Calculated properties

With DD-RSH-CAM, we obtain for interstitial K in cristobalite-like GeSe2 (I-42d) a distance from the K atom to its nearest neighbour, Se (charge +1) of 2.89 Å.